First-principles data

r²SCAN+U gives the random-alloy phase of Mo0.75Rh0.25O2 (P42/mnm) an average sphere-integrated spin moment magnitude per Mo atom of 1.06 μB, an average sphere-integrated spin moment magnitude per Rh atom of 0.07 μB and an average sphere-integrated spin moment magnitude per O atom of 0.06 μB.
r2SCAN meta-GGA gives the random-alloy phase of Lu0.875Gd0.125TaO4 (P2/c) an average sphere-integrated spin moment magnitude per Gd atom of 6.86 μB.
r²SCAN+U predicts that the random-alloy phase of CaV0.5Sn0.5O3 (Pnma) has an average sphere-integrated spin moment magnitude per V atom of 0.78 μB.
r2SCAN meta-GGA predicts that the random-alloy phase of Gd0.25Y0.75TaO4 (C2/c) has an average sphere-integrated spin moment magnitude per Gd atom of 6.87 μB.
r2SCAN meta-GGA predicts that a random alloy of Gd0.5Y1.5WO6 (P212121) has an average sphere-integrated spin moment magnitude per Gd atom of 6.86 μB.
r2SCAN meta-GGA gives the random-alloy phase of Nb1.25Fe0.75O5 (C2/c) an average sphere-integrated spin moment magnitude per Fe atom of 2.00 μB and an average sphere-integrated spin moment magnitude per O atom of 0.07 μB.
r2SCAN meta-GGA predicts that the random-alloy phase of In0.938Mn0.062N (P63mc) has an average sphere-integrated spin moment magnitude per Mn atom of 3.17 μB.
r2SCAN meta-GGA predicts that the random-alloy phase of Hf0.75Mo0.25O2 (P21/c) has an average sphere-integrated spin moment magnitude per Mo atom of 1.04 μB.
r2SCAN meta-GGA predicts that the random-alloy phase of Gd2TiSnO7 (Fd-3m) has an average sphere-integrated spin moment magnitude per Gd atom of 6.84 μB.
r2SCAN meta-GGA gives the random-alloy phase of Nb1.75Fe0.25O5 (C2/c) an average sphere-integrated spin moment magnitude per Fe atom of 1.94 μB.
r²SCAN+U gives the random-alloy phase of GdV0.375Ga0.625O3 (Pnma) an average sphere-integrated spin moment magnitude per Gd atom of 6.85 μB and an average sphere-integrated spin moment magnitude per V atom of 1.50 μB.
r2SCAN meta-GGA gives the random-alloy phase of Lu0.125Gd0.875TaO4 (P2/c) an average sphere-integrated spin moment magnitude per Gd atom of 6.87 μB.
r2SCAN meta-GGA predicts that the random-alloy phase of V0.25La0.75Pd3 (Pm-3m) has an average sphere-integrated spin moment magnitude per V atom of 1.97 μB.
r2SCAN meta-GGA gives the random-alloy phase of V0.5Mn0.5B2 (P6/mmm) an average sphere-integrated spin moment magnitude per Mn atom of 2.84 μB and an average sphere-integrated spin moment magnitude per V atom of 0.40 μB.
r²SCAN+U gives a random alloy of V0.5Sn0.5O2 (Pmma) an average sphere-integrated spin moment magnitude per V atom of 0.83 μB.
r2SCAN meta-GGA predicts that a random alloy of Mn0.733Sc0.267Ni (Pm-3m) has an average sphere-integrated spin moment magnitude per Mn atom of 3.78 μB, an average sphere-integrated spin moment magnitude per Sc atom of 0.12 μB and an average sphere-integrated spin moment magnitude per Ni atom of 0.80 μB.
r²SCAN+U predicts that the random-alloy phase of YTi0.75Mn0.25O3 (Pnma) has an average sphere-integrated spin moment magnitude per Ti atom of 0.47 μB and an average sphere-integrated spin moment magnitude per Mn atom of 4.10 μB.
r²SCAN+U gives a random alloy of GdTi0.75Sc0.25O3 (Pnma) an average sphere-integrated spin moment magnitude per Gd atom of 6.83 μB and an average sphere-integrated spin moment magnitude per Ti atom of 0.66 μB.
r2SCAN meta-GGA gives the random-alloy phase of Ti1.5Cr0.5AlC (P63/mmc) an average sphere-integrated spin moment magnitude per Cr atom of 1.46 μB.
r²SCAN+U gives the random-alloy phase of YV0.5Co0.5O3 (Pnma) an average sphere-integrated spin moment magnitude per Co atom of 1.35 μB and an average sphere-integrated spin moment magnitude per V atom of 1.15 μB.
r2SCAN meta-GGA gives the random-alloy phase of VAl1.5Pt1.5 (I4/mmm) an average sphere-integrated spin moment magnitude per V atom of 1.82 μB.
r2SCAN meta-GGA gives the random-alloy phase of Hf0.25Mn0.75B2 (P6/mmm) an average sphere-integrated spin moment magnitude per Mn atom of 3.10 μB.
r2SCAN meta-GGA gives the random-alloy phase of Au0.75Fe0.25 (Im-3m) (remark: The cell didn't keep the structure that is given, since it was strained by 20%, so its values are those of a distorted form) an average sphere-integrated spin moment magnitude per Fe atom of 3.21 μB.
r2SCAN meta-GGA gives the random-alloy phase of ScMn0.722Ag0.278Ge (P-62m) an average sphere-integrated spin moment magnitude per Sc atom of 0.11 μB and an average sphere-integrated spin moment magnitude per Mn atom of 3.58 μB.